Simulation summary

Formula  Space group  Theory  Interband ε2 (3 eV)  Interband ε2 (5 eV)
Hf5Fe6Al  Immm  r2SCAN meta-GGA  21  14